Relaxed structures from a DFT study of an O vacancy near the interface of Hf0.5Zr0.5O2/SiO2 on Si(001)

They can include metastable forms and reference structures, such as a clean host or a free molecule. Learned potentials proposed many of the starting structures, and made any amorphous part.

A periodic cell (H4Hf17O129Si122Zr16), relaxed in HSE06:
288
Lattice="10.8885 0 0 0 10.8885 0 1.0861 -0.355 38.0228" pbc="T T T"
O 2.869 2.681 0.163
O 8.333 8.073 0.231
Si 4.035 3.815 0.303
Si 9.468 9.234 0.283
Si 1.599 1.693 0.417
Si 2.01 7.019 0.375
Si 4.117 9.353 0.447
Si 7.208 6.939 0.511
Si 7.509 1.763 0.58
Si 9.18 3.531 0.634
Si 2.827 0.012 1.628
Si 0.248 8.105 1.554
Si 5.674 2.737 1.67
Si 3.021 5.42 1.723
Si 8.477 10.865 1.723
Si 8.306 5.342 1.811
Si 5.639 8.148 1.766
Si 0.106 2.711 1.864
Si 4.275 1.329 2.99
Si 9.792 6.744 3.005
Si 1.536 9.481 3.01
Si 1.566 4.106 3.079
Si 4.345 6.747 3.138
Si 7.041 9.523 3.064
Si 9.787 1.24 3.201
Si 6.931 4.053 3.172
Si 5.631 -0.029 4.395
Si 8.353 2.65 4.447
Si 2.932 2.684 4.387
Si 0.215 5.432 4.447
Si 2.916 8.132 4.394
Si 8.41 8.109 4.379
Si 5.645 5.407 4.547
Si 0.257 10.777 4.503
Si 1.611 1.309 5.795
Si 6.987 1.301 5.79
Si 4.258 4.016 5.816
Si 9.74 4.029 5.782
Si 1.574 6.782 5.789
Si 7.064 6.774 5.812
Si 9.741 9.433 5.807
Si 4.29 9.479 5.772
Si 0.218 2.66 7.138
Si 2.913 5.404 7.141
Si 5.665 8.122 7.144
Si 8.365 10.818 7.12
Si 2.954 -0.051 7.167
Si 5.641 2.658 7.152
Si 8.397 5.382 7.171
Si 0.21 8.089 7.173
Si 4.319 1.3 8.538
Si 9.723 1.288 8.481
Si 1.572 4.039 8.498
Si 7.009 4.007 8.506
Si 4.299 6.736 8.498
Si 9.753 6.731 8.548
Si 1.576 9.456 8.508
Si 7.033 9.473 8.509
Si 2.957 2.704 9.849
Si 11.06 10.794 9.836
Si 5.697 -0.063 9.881
Si 8.357 2.627 9.861
Si 5.65 5.364 9.862
Si 11.11 5.359 9.892
Si 2.953 8.101 9.865
Si 8.371 8.1 9.882
Si 1.565 1.298 11.091
Si 9.707 3.991 11.205
Si 1.596 6.732 11.229
Si 6.993 6.729 11.219
Si 4.357 9.442 11.213
Si 7.032 1.274 11.292
Si 4.327 4.019 11.281
Si 9.71 9.46 11.269
Si 2.973 -0.001 12.412
Si 11.071 2.564 12.469
Si 2.979 5.423 12.619
Si 8.351 5.371 12.556
Si 5.676 8.068 12.642
Si 11.108 8.085 12.573
Si 5.684 2.638 12.666
Si 8.331 10.765 12.702
Si 1.554 3.955 13.74
Si 1.68 9.501 13.741
Si 4.283 1.224 13.946
Si 9.72 6.728 13.917
Si 9.779 1.227 13.959
Si 7.048 4.026 14.013
Si 4.282 6.787 14.088
Si 6.989 9.385 14.137
Si 2.635 2.421 15.108
Si 10.946 5.116 15.06
Si 0.568 0.075 15.157
Si 8.744 2.894 15.221
Si 3.289 8.651 15.209
Si 5.09 10.295 15.234
Si 5.894 5.614 15.351
Si 8.214 7.761 15.433
O 1.559 1.294 15.575
O 9.868 4.01 15.665
O 7.054 6.674 15.804
H 0.849 5.77 16.122
O 3.049 3.128 16.508
O 8.178 2.192 16.582
O 11.253 10.165 16.576
H 5.377 10.711 16.637
O 5.248 5.079 16.746
O 2.49 8.499 16.666
O 8.917 8.102 16.887
Si 1.337 9.267 17.529
O 10.018 5.915 17.887
Si 2.533 3.296 18.031
Si 7.98 2.636 18.124
O 1.097 4.074 18.057
Si 9.773 7.488 18.126
O 6.5 3.293 18.223
Si 5.359 4.444 18.221
O 11.209 8.226 18.245
O 9.282 3.515 18.529
Si 10.533 4.562 18.639
O 2.118 10.147 18.647
O 2.279 1.878 18.738
O 3.855 4.006 18.7
O 7.905 1.352 19.079
O 5.952 5.512 19.289
O 8.946 7.689 19.543
Si 1.871 0.573 19.578
O 11.144 0.546 19.862
O 6.713 10.078 20.006
O 10.759 4.909 20.178
Si 7.792 0.387 20.359
Si 6.384 5.322 20.839
Si 10.065 -0.094 20.873
O 2.697 0.578 20.961
Si 9.179 8.043 21.102
O 10.374 9.144 21.129
O 7.848 4.802 21.242
Hf 5.958 8.911 21.389
O 5.275 4.322 21.507
O 6.322 6.834 21.452
O 3.195 5.898 21.711
O 7.344 1.059 21.751
Zr 9.84 4.6 21.866
O 4.071 8.381 21.888
O 7.917 8.684 21.978
O 9.478 6.822 22.119
O 10.192 2.764 22.224
O 2.874 3.26 22.217
Si 3.87 4.521 22.243
O 1.475 7.876 22.191
O 10.527 0.196 22.416
Si 2.946 7.335 22.403
O 5.298 10.44 22.615
Hf 3.146 1.154 22.808
O 11.387 5.094 23.2
Zr 7.634 6.735 23.302
Zr 0.668 9.381 23.255
O 2.492 10.078 23.386
Hf 6.574 0.947 23.602
O 4.915 2.075 23.602
O 1.554 1.862 23.694
O 6.487 5.164 23.849
Hf 10.36 1.705 23.878
O 3.82 4.751 23.889
O 8.886 5.017 23.967
O 5.875 7.746 23.986
O 8.34 2.101 24.083
O 3.31 7.355 24.07
Hf 1.812 3.916 24.178
Zr 4.42 9.321 24.185
O 11.464 7.962 24.739
O 10.72 -0.161 24.81
Zr 10.44 6.145 24.798
O 8.7 7.557 24.81
O 6.268 10.242 24.91
Zr 7.509 3.746 25.05
Hf 5.047 6.06 25.001
O 3.737 0.432 25.092
O 10.993 3.209 25.252
O 6.548 1.767 25.608
O 1.386 5.589 25.55
Zr 4.539 2.316 25.772
O 2.691 3.114 25.893
O 5.585 4.142 25.931
Hf 2.16 7.415 26.078
O 3.721 8.882 26.086
O 6.69 6.389 26.357
O 3.782 6.159 26.547
O 8.634 9.865 26.574
O 9.763 6.108 26.668
Zr 6.838 -0.149 26.806
Hf 8.297 7.687 26.83
Hf 10.552 10.565 26.813
O 1.486 0.902 26.933
O 1.279 9.224 26.942
O 7.977 3.847 26.955
Zr 3.024 10.577 26.985
O 9.952 1.591 27.101
Hf 0.914 2.84 27.159
O 4.696 0.984 27.397
O 6.533 8.899 27.618
Zr 6.491 5.024 27.922
O 1.92 6.982 28.115
O 9.949 8.009 28.115
O 7.282 1.227 28.233
O 10.384 4.026 28.251
O 2.247 3.841 28.36
Hf 8.877 2.606 28.451
O 4.916 3.735 28.456
Zr 3.349 5.555 28.538
O 7.998 6.27 28.597
Hf 9.932 5.96 28.821
O 5.196 6.483 28.901
O 10.619 10.425 28.922
Zr 11.696 8.606 29.049
O 2.771 9.806 28.953
Zr 5.607 1.975 29.249
O 0.893 1.962 29.444
Hf 5.778 8.408 29.449
O 7.287 3.552 29.466
O 5.414 10.543 29.69
O 3.741 1.585 29.951
O 11.064 7.009 30.186
O 9.238 1.952 30.332
Hf 2.35 3.035 30.256
O 2.91 5.156 30.422
O 7.372 8.267 30.458
Zr 10.88 0.565 30.646
Hf 3.631 10.444 30.589
O 9.54 4.727 30.829
O 4.433 8.555 30.969
O 11.765 9.43 30.964
O 5.841 2.579 31.317
Zr 7.914 3.313 31.476
O 1.97 0.913 31.666
O 1.061 3.764 31.716
Si 10.581 4.563 32.042
Si 7.713 8.482 32.018
O 3.501 3.442 32.133
O 7.085 5.009 32.172
Hf 11.16 7.929 32.219
O 2.405 7.277 32.325
O 9.174 7.931 32.277
O 9.878 0.188 32.357
O 7.465 10.032 32.373
Zr 2.515 5.247 32.531
Si 4.824 2.662 32.59
O 7.804 1.781 32.712
O 11.231 5.881 32.695
O 3.221 9.901 32.767
O 6.522 7.671 32.859
Si 8.406 0.319 32.997
O 4.261 1.177 32.955
O 4.751 6.027 33.033
Hf 4.065 8.018 33.03
Si 2.751 0.534 33.059
O 9.8 3.644 33.164
Si 6.394 6.02 33.188
O 5.42 3.36 33.939
O 11.187 8.752 34.027
O 1.928 0.827 34.38
O 2.45 5.268 34.483
O 8.26 0.114 34.615
O 7.197 5.896 34.602
Si 10.004 3.473 34.82
O 3.426 7.678 34.893
O 11.525 2.917 35.181
O 8.816 2.534 35.341
O 3.492 2.559 35.429
O 9.64 4.937 35.385
O 9.271 7.487 35.35
Si 1.964 1.975 35.533
Si 5.115 2.821 35.462
Si 2.464 6.511 35.518
Si 10.763 8.165 35.457
Si 7.825 1.28 35.641
O 6.215 1.61 35.593
Si 8.493 6.087 35.572
O 11.845 7.022 35.817
O 5.437 3.799 36.728
O 10.806 9.225 36.718
O 1.882 1.26 36.986
O 2.888 5.915 36.971
O 8.16 0.808 37.138
O 7.869 6.002 37.068
H 10.739 3.593 37.322
H 5.859 9.569 37.264
O 4.12 7.869 37.998

A periodic cell (H4Hf17O129Si122Zr16), relaxed in HSE06:
288
Lattice="10.8885 0 0 0 10.8885 0 1.0861 -0.355 38.0228" pbc="T T T"
O 2.854 2.717 0.17
O 8.318 8.109 0.228
Si 4.028 3.843 0.304
Si 9.46 9.262 0.278
Si 1.591 1.722 0.428
Si 2.003 7.05 0.382
Si 4.102 9.387 0.446
Si 7.199 6.969 0.511
Si 7.503 1.794 0.586
Si 9.171 3.567 0.634
Si 2.82 0.047 1.636
Si 0.239 8.14 1.555
Si 8.475 0.01 1.725
Si 5.666 2.772 1.673
Si 3.019 5.455 1.727
Si 8.3 5.379 1.815
Si 5.629 8.185 1.761
Si 0.097 2.75 1.866
Si 4.265 1.371 2.995
Si 9.78 6.787 3.009
Si 1.522 9.522 3.014
Si 1.554 4.149 3.08
Si 4.335 6.791 3.14
Si 7.029 9.564 3.061
Si 9.776 1.283 3.204
Si 6.919 4.095 3.174
Si 5.622 0.016 4.396
Si 2.92 2.731 4.39
Si 8.342 2.696 4.449
Si 2.905 8.178 4.397
Si 8.398 8.156 4.381
Si 0.206 5.478 4.45
Si 5.635 5.455 4.549
Si 0.247 10.824 4.506
Si 1.598 1.361 5.798
Si 6.973 1.352 5.792
Si 4.243 4.069 5.817
Si 9.725 4.08 5.784
Si 1.56 6.834 5.793
Si 7.05 6.825 5.815
Si 4.277 9.531 5.774
Si 9.726 9.486 5.809
Si 8.352 -0.015 7.123
Si 0.204 2.716 7.141
Si 2.901 5.46 7.145
Si 5.652 8.178 7.147
Si 2.941 0.005 7.17
Si 5.628 2.714 7.152
Si 8.384 5.436 7.173
Si 11.085 8.146 7.175
Si 9.707 1.349 8.485
Si 4.304 1.363 8.538
Si 1.554 4.1 8.499
Si 6.991 4.068 8.508
Si 4.283 6.796 8.502
Si 9.735 6.793 8.549
Si 1.56 9.515 8.51
Si 7.017 9.533 8.512
Si 11.045 -0.034 9.838
Si 2.943 2.77 9.848
Si 5.681 0.003 9.881
Si 8.339 2.692 9.863
Si 5.636 5.43 9.868
Si 11.093 5.427 9.893
Si 2.939 8.165 9.869
Si 8.354 8.164 9.886
Si 1.549 1.365 11.086
Si 9.683 4.068 11.203
Si 1.576 6.803 11.232
Si 6.973 6.802 11.228
Si 4.342 9.513 11.216
Si 7.014 1.34 11.294
Si 4.306 4.091 11.282
Si 9.693 9.525 11.274
Si 2.956 0.07 12.412
Si 11.051 2.639 12.451
Si 2.959 5.499 12.622
Si 8.335 5.452 12.568
Si 11.093 8.158 12.583
Si 8.313 -0.056 12.705
Si 5.664 2.709 12.662
Si 5.66 8.15 12.652
Si 1.525 4.027 13.728
Si 1.657 9.585 13.75
Si 4.263 1.298 13.943
Si 9.764 1.309 13.941
Si 9.707 6.81 13.938
Si 7.017 4.105 14.009
Si 4.246 6.883 14.091
Si 6.979 9.461 14.158
Si 2.61 2.498 15.092
Si 10.923 5.181 15.064
Si 0.541 0.164 15.159
Si 8.716 2.967 15.199
Si 3.26 8.753 15.235
Si 5.075 10.379 15.241
Si 5.863 5.71 15.332
Si 8.208 7.837 15.473
O 1.546 1.369 15.595
O 9.834 4.081 15.663
O 7.038 6.747 15.786
H 0.819 5.816 16.144
O 8.15 2.234 16.544
O 3.032 3.262 16.46
H 5.359 -0.082 16.641
O 11.183 10.241 16.563
O 5.2 5.227 16.736
O 2.467 8.646 16.7
O 8.868 8.128 16.957
Si 1.264 9.366 17.544
Si 2.546 3.385 17.996
O 10.01 5.963 17.965
Si 7.927 2.698 18.075
O 6.469 3.405 18.124
O 1.073 4.091 18.071
Si 5.333 4.554 18.188
Si 9.747 7.54 18.198
O 11.183 8.277 18.238
O 9.253 3.54 18.496
Si 10.507 4.575 18.644
O 2.445 1.939 18.67
O 3.83 4.143 18.67
O 1.95 10.267 18.696
O 7.779 1.431 19.038
O 5.933 5.567 19.303
Si 1.881 0.74 19.576
O 8.972 7.736 19.638
O 11.201 1.048 19.905
O 6.976 10.102 20.107
O 10.724 4.828 20.214
Si 7.842 0.585 20.411
Si 6.383 5.26 20.83
O 2.745 0.635 20.931
Si 10.104 0.989 21.088
O 7.832 4.632 21.126
Si 9.228 8.012 21.223
Hf 6.079 8.874 21.351
O 5.295 4.237 21.495
O 6.381 6.748 21.498
O 10.409 9.003 21.458
O 7.194 1.25 21.73
O 3.278 5.84 21.706
Zr 9.74 4.506 21.833
O 10.012 2.468 21.905
O 4.185 8.323 21.937
O 9.383 6.644 22.124
O 7.918 8.593 22.112
O 2.87 3.224 22.222
O 1.578 7.778 22.154
Si 3.902 4.449 22.251
O 10.744 0.27 22.418
Si 3.042 7.273 22.397
O 5.441 10.338 22.604
Hf 3.118 1.112 22.807
Zr 0.668 9.286 23.112
O 11.286 4.844 23.179
O 2.545 10.039 23.303
Zr 7.603 6.688 23.365
Hf 6.58 0.923 23.593
O 4.893 1.999 23.608
O 1.535 1.867 23.692
O 3.837 4.678 23.902
O 6.463 5.083 23.869
Hf 10.398 1.603 23.993
O 8.856 4.93 23.979
O 8.393 2.061 24.074
O 3.346 7.283 24.072
O 5.888 7.675 24.084
Zr 4.436 9.262 24.143
Hf 1.84 3.879 24.208
O 11.464 7.892 24.672
O 10.652 -0.185 24.825
Zr 10.427 6.081 24.771
O 8.722 7.497 24.839
O 6.227 10.22 24.942
Hf 5.041 5.997 25.036
O 3.693 0.392 25.095
Zr 7.5 3.692 25.081
O 11.009 3.131 25.307
O 1.392 5.545 25.477
O 6.565 1.744 25.588
Zr 4.537 2.253 25.77
O 2.697 3.051 25.922
O 5.574 4.085 25.982
Hf 2.144 7.381 26.044
O 3.698 8.831 26.053
O 6.705 6.317 26.378
O 3.755 6.114 26.558
O 8.616 9.803 26.587
O 9.8 6.053 26.657
Zr 6.817 -0.206 26.819
Hf 8.303 7.628 26.844
Hf 10.528 10.49 26.845
O 1.464 0.83 26.939
O 1.264 9.166 26.924
O 7.98 3.8 26.98
Zr 3.019 10.521 26.956
O 9.938 1.521 27.122
Hf 0.922 2.766 27.203
O 4.702 0.927 27.389
O 6.519 8.845 27.626
Zr 6.494 4.971 27.956
O 1.884 6.92 28.092
O 9.958 7.97 28.107
O 7.27 1.185 28.24
O 10.387 3.968 28.265
O 2.249 3.806 28.374
Hf 8.872 2.554 28.461
O 4.912 3.696 28.509
Zr 3.341 5.524 28.544
O 8.026 6.216 28.603
Hf 9.96 5.91 28.815
O 5.196 6.444 28.909
O 2.774 9.74 28.936
O 10.62 10.374 28.941
Zr 11.711 8.557 29.048
Zr 5.604 1.926 29.27
O 0.91 1.915 29.445
O 7.293 3.506 29.485
Hf 5.769 8.373 29.461
O 5.398 10.501 29.701
O 3.733 1.539 29.961
O 11.07 6.977 30.19
O 9.25 1.909 30.343
Hf 2.359 3.006 30.27
O 2.893 5.137 30.432
O 7.372 8.244 30.459
Hf 3.601 10.395 30.585
Zr 10.887 0.528 30.66
O 9.551 4.692 30.83
O 4.418 8.516 30.975
O 0.914 9.396 30.965
O 5.849 2.535 31.333
Zr 7.923 3.283 31.487
O 1.971 0.886 31.681
O 1.066 3.725 31.73
Si 10.589 4.534 32.046
Si 7.72 8.453 32.019
O 3.514 3.421 32.131
O 7.085 4.978 32.177
Hf 11.17 7.901 32.221
O 2.409 7.251 32.341
O 9.183 7.902 32.27
O 9.887 0.149 32.37
O 7.475 10.001 32.389
Zr 2.522 5.222 32.544
Si 4.831 2.637 32.602
O 7.819 1.751 32.721
O 11.239 5.853 32.696
O 3.229 9.879 32.775
O 6.526 7.642 32.856
Si 8.415 0.288 33.013
O 4.262 1.162 32.987
O 4.753 6.002 33.042
Hf 4.07 7.995 33.039
Si 2.758 0.511 33.073
O 9.798 3.627 33.17
Si 6.397 5.993 33.192
O 5.424 3.35 33.944
O 11.189 8.738 34.022
O 1.931 0.81 34.392
O 2.45 5.258 34.498
O 8.26 0.099 34.632
O 7.201 5.878 34.605
Si 10.003 3.463 34.826
O 3.429 7.667 34.901
O 11.523 2.906 35.182
O 8.812 2.526 35.344
O 9.273 7.481 35.346
O 3.49 2.553 35.433
O 9.64 4.929 35.389
Si 1.964 1.966 35.538
Si 5.114 2.817 35.469
Si 2.462 6.506 35.527
Si 10.762 8.162 35.456
Si 7.822 1.273 35.649
O 6.213 1.604 35.602
Si 8.495 6.081 35.575
O 11.844 7.02 35.822
O 5.435 3.806 36.726
O 10.804 9.233 36.707
O 1.878 1.265 36.997
O 2.886 5.926 36.986
O 7.87 6.013 37.072
O 8.156 0.818 37.152
H 10.73 3.629 37.323
H 5.838 9.606 37.261
O 4.103 7.904 37.996
